Formula	Space group	System	Functional	Result
magnesium metasilicate post-perovskite	-	+2% strain along [010], no Poisson relaxation	r2SCAN	mean distance to the nearest neighbour 1.851 Å; shortest distance from Si to its first shell of neighbours 1.796 Å; longest distance from Si to its first shell of neighbours 1.810 Å
InMgZn	P6̄2m	in the MgZnAl lattice	r2SCAN	mean distance to the nearest neighbour 2.634 Å; mean distance from the In site to its 12 nearest neighbours 2.918 Å